DFT results

Task: estimate the r2SCAN result for Mg3 Pt1 Sn1 (space group No. 12).
Answer: mean net atomic charge of Mg from Bader analysis 1.51 e, mean net atomic charge of Pt from Bader analysis -2.90 e and mean net atomic charge of Sn from Bader analysis -1.64 e

Task: estimate the r2SCAN result for Na4 O4 Si1 (space group No. 2).
Answer: mean net atomic charge of Na from Bader analysis 0.86 e, mean net atomic charge of Si from Bader analysis 3.28 e and mean net atomic charge of O from Bader analysis -1.68 e